DFT results

* the gas-phase reaction Mo(OiPr)4 → MoH(OiPr)3 + Me2CO: r2SCAN-D4//PBE0-D3(BJ) (remark: not checked against measurements; a ground state's spin is unsure) ΔH(298 K) of reaction 114.4 kJ mol⁻¹
* CH3OH adsorbed on Ru(0001) precovered with 1.3 (EtCp) per nm², 1.59 nm² cell: rev-vdW-DF2 shortest O–Ru bond length between adsorbate and surface 2.28 Å, C–H bond distance in the adsorbate 1.10 Å, C–O bond distance in the adsorbate 1.45 Å, O–H bond distance in the adsorbate 0.98 Å
* gas-phase dissociative electron attachment e⁻ + MeSO3H → SO2(OH)⁻ + CH3, parent molecule: methanesulfonic acid: PBE0-D3(BJ)//ωB97X-D3(BJ) (remark: not checked against measurements) minimum energy thermochemically required for the reaction at 0 K 0.14 eV
* displacement of 2 H₂O from [Cd(H₂O)₇]²⁺(aq) by CH₂N₅⁻(aq) to form [Cd(CH₂N₅)(H₂O)₅]⁺(aq), ligand, in any protonation state: 5-aminotetrazolate: PBE0-D3(BJ)/SMD//B3LYP-D4 with no outer waters (remark: the same calculation in ωB97M-V/SMD missed its lab check; the method's mean absolute error on like measurements is 8.8 log units) decadic logarithm of the complexation constant at 25 °C 7.0
* gaseous Ta(SiH2I)I4: ωB97X-D3(BJ) dipole moment 1.29 D
* AlN(10-10), with one OH on each top Al and one H on each top N, after adsorbing 6.5 HF per nm², removal of one surface atom as AlF3(g), 0.93 nm² surface cell: rev-vdW-DF2//r2SCAN+rVV10 (remark: not checked against measurements; a rebuilt layer, which a real surface needn't reach; an upper bound; the starting surface has a lower form) removal energy of the most easily removed site found, with surface species providing any ligands 3.52 eV
* sublimation 1/2 Zr2(thd)2(OiPr)6(s) → ZrC20H40O5(g), molecular crystal, space group P-1, 1 formula unit per primitive cell, an ordered model of a disordered crystal: rev-vdW-DF2 (remark: this method missed its lab check on differences between like compounds) Δ_subE_ZPE -5.5 kJ mol⁻¹
* hydrogen-terminated silicon (111) with one Si-H bond per top-layer atom, etch step (*Si)3Si(NH2) + H2O(g) → (*Si)2Si(NH2)(OH) + *SiH (H2O breaking the Si-Si back bond), 1.15 nm² surface cell: r2SCAN+rVV10 transition-state shift in the cell's outward dipole moment, referenced to the surface before the step 0.20 e Å, Hirshfeld charge at the saddle point on the O atom taking part in the reaction -0.14 e, Hirshfeld charge at the saddle point on the H atom taking part in the reaction 0.06 e, out-of-plane dipole change per cell with the reaction products still adsorbed (relative to the surface before reaction, positive outwards) 0.08 e Å
* N dopant at the O site of amorphous Ga-Zn-O with cation ratio Ga:Zn = 5:1, Ga–O bond distances of 1.81, 1.87 and 1.96 Å at this oxygen site before the defect is introduced: HSE06 (relaxed in HSE06) (remark: a learned potential made the glass; not checked against measurements, and a related check on crystals missed; one site in one model) trap depth Ec − Et (+1/0) 1.65 eV, trap depth Ec − Et (0/-1) 1.67 eV, trap level Et − Ev (+1/-1) 1.68 eV, trap level Et − Ev (+1/0) 1.70 eV, trap level Et − Ev (0/-1) 1.67 eV
* zinc- and silicon-codoped wurtzite GaN, with 16.7% and 16.7% of cation sites occupied, respectively, zero external stress, single Ga₃₂Zn₈Si₈N₄₈ SQS cell, lowest-lying free (unconstrained) switching path found, 48-f.u. cell: HSE06 on r2SCAN+rVV10 geometries (remark: not checked against measurements) polarization reversal barrier 105.6 meV per formula unit
* D022-TiGa₃, r2SCAN-relaxed structure: HSE06 + Boltzmann transport with a constant mean free path (remark: the same calculation in r2SCAN missed its lab check; a component's sign depends on the scattering that is assumed) ordinary RH (B ∥ a, B → 0, 295 K) 2.01 ×10⁻¹⁰ m³/C, low-field ordinary Hall coefficient RH at 295 K for B ∥ c 2.67 ×10⁻¹⁰ m³/C, ordinary RH at 295 K (low-field limit, directional average, negative if electron-like) 2.23 ×10⁻¹⁰ m³/C
* bare Cu2O(111), ligand transfer O* + SF4 → O-SF3* + F*, which hands F to a top Cu atom (originally bonded to 1 O), 1.24 nm² cell: transition-state theory on rev-vdW-DF2//r2SCAN+rVV10 (remark: not checked against measurements; a barrierless path may exist; much of the barrier may be the way back from a partly reacted state) log10 of the pseudo-first-order rate constant in s⁻¹ per free site, from the gas at 1 Torr and 150 °C 3.2, log10 of the pseudo-first-order rate constant in s⁻¹ per free site, from the gas at 1 Torr and 250 °C 2.9, log10 of the pseudo-first-order rate constant in s⁻¹ per free site, from the gas at 1 Torr and 350 °C 2.8, log10 of the kinetic constant in s⁻¹ for the adsorbed molecule passing over the barrier at 150 °C 4.9, log10 of the kinetic constant in s⁻¹ for the adsorbed molecule passing over the barrier at 250 °C 6.4, log10 of the kinetic constant in s⁻¹ for the adsorbed molecule passing over the barrier at 350 °C 7.4
* CH₃CH₂C on Ni/Si-terminated NiSi(111): rev-vdW-DF2 shortest C–Si bond length between adsorbate and surface 1.98 Å, carbon–carbon bond length in the adsorbate 1.53 Å, d_max(C-H) within the adsorbate 1.11 Å
* reaction Rh(CH3C(O)CHC(CH2)O)(acac)2* → Rh(acac)2* + CH3C(O)CHC(CH2)O* on Rh(211), acac: acetylacetonate: harmonic transition-state theory on RPBE//rev-vdW-DF2 log10 of the forward rate coefficient in s⁻¹ at 200 °C 11.6, log10 of the forward rate coefficient in s⁻¹ at 300 °C 12.2, log10 of the forward rate coefficient in s⁻¹ at 400 °C 12.6, log10 of the reverse rate constant in s⁻¹ at 300 °C, per site at unit coverages 1.1
* the gas-phase reaction Hf(NMe2)(OMe)3 → HfH(OMe)3 + MeN=CH2: ωB97M(2)//PBE0-D3(BJ) (remark: not checked against measurements; the saddle lies below the separated products) one-step activation enthalpy at 298 K 176.5 kJ mol⁻¹
* the gas-phase dissociative ionization e⁻ + GaH2F → GaHF + H⁺ + 2 e⁻: B2GP-PLYP-D3(BJ)//ωB97X-D3(BJ) (remark: not checked against measurements) minimum energy thermochemically required for the reaction at 0 K 16.85 eV
* elementary step Sc(CH₃CH(CH₂)CH₃)Cl₂* → ScCl₂* + CH₃CH(CH₂)CH₃* over Al–Sc-terminated Al₃Sc(111): harmonic transition-state theory on rev-vdW-DF2 (remark: this method missed its lab check on barriers; an earlier saddle may be higher) log10 of the forward rate coefficient in s⁻¹ at 200 °C 10.2, log10 of the forward rate coefficient in s⁻¹ at 300 °C 10.5, log10 of the forward rate coefficient in s⁻¹ at 400 °C 10.8, log10 of the reverse rate constant in s⁻¹ at 300 °C, per site at unit coverages 11.8
* Br on Te's site in free-standing monolayer GaTe: HSE (remark: not checked against measurements) charge-neutral formation energy, solid Br and solid Te references 0.83 eV
* c-indium oxide, missing O atom (VO), charge +1, spin 1/2, about C1 symmetry, nucleus: O with 4 In at 2.15 to 2.28 Å, 2.15 Å from the atom with the most spin: DD-PBE0 on HSE06 geometries (remark: probably depends on the cell's size; the sign means little, as η is near 1) oxygen-17 quadrupole coupling constant (QCC) -1.45 MHz
* Ag (silver) [No. 225], atomic Cl adsorbate on the (111)-oriented surface, Cl in an fcc hollow at the {100}-microfaceted (A) step of unreconstructed (557), coordinated to 1 step-edge Ag and 2 terrace Ag, terrace width 14.1 Å, Cl spacing 8.6 Å along the step: GGA-PBEsol (remark: converged only to about 0.04 eV) WF shift vs. the pristine surface 0.28 eV
* PtCl(CO)2 adsorbed on Si-terminated PtSi(011) (axes b < a < c): r2SCAN+rVV10//rev-vdW-DF2 (remark: the same calculation in rev-vdW-DF2 missed its lab check; a bond is so stretched that an adsorbate may be little more than its pieces; some starts fell apart, so it may be short-lived) formation energy w.r.t. Pt(s) + CH₄(g) + H₂O(g) + HCl(g) + H₂(g) 3.16 eV
* wurtzite-type AlN with gallium substituted on 83.3% of the cation sites, zero stress, one Ga₄₀Al₈N₄₈ special quasirandom structure (SQS), single-domain: r²SCAN (remark: the same calculation in r2SCAN+rVV10 missed its lab check) d33 2.7 pm/V, d31 -1.4 pm/V, d15 -3.0 pm/V, clamped-film piezoelectric coefficient d33,f along c 2.02 pm/V
* monoclinic HfO₂(010) film with Mo(110) top and bottom electrodes and 5.6 × 10¹⁴ cm⁻² of extra oxygen, Hf atom (bonded to 7 O at 2.08 to 2.27 Å; 3.1 Å into the monoclinic HfO2(010) from the electrode's outer plane) in a stack: r²SCAN (remark: one small model of the interface) net atomic charge of Hf from Bader analysis of the ground state 2.71 e, core-hole-induced increase in on-site electron occupation for bands within about 1 eV of EF 0.40
* anatase titanium dioxide [No. 141], H–vacancy defect pair (Hᵢ–V_O), charge +1, atom: Ti with 5 O at 1.84 to 1.98 Å and 1 H at 2.03 Å, 2.0 Å from the defect: PBEsol ΔSCF on r2SCAN geometries (remark: such values missed their lab check, which had only other elements; the H fills the vacancy) binding-energy shift of the Ti 2p photoemission peak from its position in the defect-free material -0.17 eV
* h-BN-like GaN with 41.7% Sc substitution on the cation sublattice, layers constrained to be planar, lattice-matched in plane to wurtzite (0001), biaxially strained by -3%, one SQS supercell (Ga₂₈Sc₂₀N₄₈): r2SCAN+rVV10 (remark: not checked against measurements) a lattice parameter 3.233 Å, c 5.137 Å
* gas-phase reaction SiMe3(NC4H8) → SiMe2(NC4H8) + Me, NC4H8: pyrrolidino: a collision-limit estimate on ωB97M-V//PBE0-D3(BJ) (remark: not checked against measurements) log10 of the upper limit to the high-pressure-limit rate constant (s⁻¹) at 200 °C -24.2, log10 of the upper limit to the high-pressure-limit rate constant (s⁻¹) at 300 °C -16.7, log10 of the upper limit to the high-pressure-limit rate constant (s⁻¹) at 400 °C -11.5
* isolated neutral Na–Cs diatomic system, lowest-lying state found, measured from the free-atom dissociation limit: scalar-relativistic MP2 (remark: not checked against measurements) interaction energy ΔE_int at 2 Å 4.237 eV, interaction energy ΔE_int at 2.2 Å 2.310 eV, interaction energy ΔE_int at 2.4 Å 1.256 eV, interaction energy ΔE_int at 2.6 Å 0.630 eV, interaction energy ΔE_int at 2.8 Å 0.223 eV, interaction energy ΔE_int at 3 Å -0.052 eV
* Ti impurity at the Σ5 (210)[001] symmetric tilt grain boundary in face-centered cubic Cu, 0.86 nm² per solute atom: RPBE (remark: the same calculation in r2SCAN missed its lab check) segregation energy at the preferred site with respect to the substitutional position in bulk Cu (negative = exothermic) -0.29 eV
* gas-phase dissociative ionization e⁻ + GeMe3(acac) → GeMe2(acac)⁺ + CH3 + 2 e⁻, acac: acetylacetonato: r2SCAN-D4//ωB97X-D3(BJ) (remark: not checked against measurements) minimum energy thermochemically required for the reaction at 0 K 7.33 eV
* SiI₂CH₃* → CH₃* + SiI₂* on the Si-terminated (10-11) surface of hexagonal MoSi₂: r2SCAN+rVV10//rev-vdW-DF2 (remark: the same calculation in rev-vdW-DF2 missed its lab check; the surface itself rearranges) reaction barrier measured from the adsorbed reactant 1.86 eV
* cubic BAs [F-43m], vacancy of As, in its lowest form at each charge: r²SCAN (remark: the same atoms are lower as another defect; the spin is unsure; not checked against measurements) trap level Et − Ev (0/-1) 0.77 eV, pressure derivative of the (0/-1) level position above the valence-band maximum -3 meV/GPa, pressure coefficient of the (0/-1) transition level relative to the conduction band, as depth below the CBM -4 meV/GPa
* RuCp adsorbed on Al-terminated RuAl(100): RPBE//rev-vdW-DF2 (remark: the same calculation in rev-vdW-DF2 missed its lab check) formation energy referenced to solid Ru and gas-phase CH₄ and H₂ 5.67 eV